First-principles data

Within PBEsol, Sr2GeAs2 [#14] is found to have a median energy of the optical transitions of 2.682 eV.

Within r2SCAN, NaHS [#26] is found to have a median energy of the optical transitions of 8.244 eV.

Within HSE06+BSE, BaTiAs2O8 [#147] is found to have a median energy of the optical transitions of 7.873 eV.

Au2SiO3 [#9] was studied in TM, where its median energy of the optical transitions equals 5.678 eV.

Within HSE06, Rb10CuAuO4Te2 [#139] is found to have a median energy of the optical transitions of 7.254 eV.

CaAgAuSiS4 [#5] was studied in HSE06, where its median energy of the optical transitions equals 6.642 eV.

Ca3TeC3 [#187] was studied in PBEsol, where its median energy of the optical transitions equals 4.351 eV.

WSSe [#58] was studied in B3PW91, where its median energy of the optical transitions equals 5.665 eV.

Sn2BiSbSe6 [#146] was studied in r²SCAN+D3(BJ), where its median energy of the optical transitions equals 3.180 eV and its energy of mixing from SnBiSe3 and SnSbSe3 in the R-3 structure equals 0.885 meV/atom.

Within r²SCAN0, Si2PN [#10] is found to have a median energy of the optical transitions of 6.367 eV.

Within r2SCAN, Cu2GaAlS4 [Fmm2] is found to have a median energy of the optical transitions of 6.158 eV.

Within r²SCAN+D4, InGa4Sb5 [Imm2] is found to have a median energy of the optical transitions of 3.151 eV.

Within HSE06, BaSbO3 [#12] is found to have a median energy of the optical transitions of 7.029 eV.

Within OFR2, pyrochlore Sc2Si2O7 is found to have a median energy of the optical transitions of 9.069 eV.

Fe2SiGe7As3P5 [#1] was studied in r²SCAN+rVV10, where its median energy of the optical transitions equals 3.580 eV.

Within HSE06, MgCdHf2Ti2O10 [#8] is found to have a median energy of the optical transitions of 9.268 eV.